According to PBEsol ΔSCF on r²SCAN+rVV10 geometries, a surface Zr atom (bonded to 6 O, and to Cl of the adsorbate; 1.2 Å below the adsorbate-free surface's top heavy atom; one of 4 alike) beside the adsorbed product of the step HfCl4 → HfCl3* + Cl* on pristine (-111) facet of m-ZrO<sub>2</sub> (adsorption density 0.75 nm⁻²) (remark: its lab check passed, but had no case like this; the product may have lower forms; less sure for a transition metal in a compound) has a core-level Zr 3d5/2 binding-energy shift (relative to the substrate's own line) of 0.13 eV.